Calculated properties

intermetallic Ba₅Sr₄ [I4/mmm]
functional: HISS
density of states within about 0.4 eV of the Fermi level: 1.261 states/eV per atom

ReWSe₂S₂, 2D form
functional: PBEsol
density of states within about 0.4 eV of the Fermi level: 0.377 states/eV per atom